First-principles data

r²SCAN+U run on (100) cubic FeKRb2F6 surface, outermost layer KFeF4, subsurface F and, on the other side, outermost layer F, subsurface 2 Rb finished: mean surface energy = 0.42 J/m², filled surface states above valence top = 0.58 eV, empty surface states below conduction bottom = 0.33 eV, mean tensile surface stress averaged over directions = 0.5 N/m
r2SCAN run on Bi12SiO20 (space group I23), (100) surface, ending in 2 O over 4 Bi and, on the other side, ending in 2 O over Bi2O2 finished: mean surface energy = 0.59 J/m², filled surface states above valence top = 0.31 eV, mean tensile surface stress averaged over directions = -0.3 N/m
r²SCAN+rVV10 run on Cu2CdSnTe3S (space group Cm), (11-1) surface, ending in Cu over Te and, on the other side, ending in Te over Sn finished: mean surface energy = 0.56 J/m², mean tensile surface stress averaged over directions = 0.5 N/m
r2SCAN run on (111) L21 GaTaCo2 surface, outermost layer Ga, subsurface Co and, on the other side, outermost layer Co, subsurface Ta finished: mean surface energy = 2.80 J/m², mean tensile surface stress averaged over directions = 1.4 N/m